Calculated properties

- single Au adatom on 1 ML pseudomorphic Au/W(110): r2SCAN+rVV10 (remark: the added element's arrangement is assumed) d_min(adatom–Au) at the saddle point of the lowest-energy hopping path 2.65 Å, transition-state height above the clean surface's topmost atom, for the lowest-barrier hop 2.18 Å, q_Bader(TS), lowest-barrier hop -0.15 e, abs(μ_spin) on the adatom (Hirshfeld, easiest-hop saddle) 0.00 Bohr magnetons